When tetragonal MgPdAu6 (I4/mmm) is calculated with DFT (r2SCAN), the cell volume per atom is 17.0 Å³ per atom.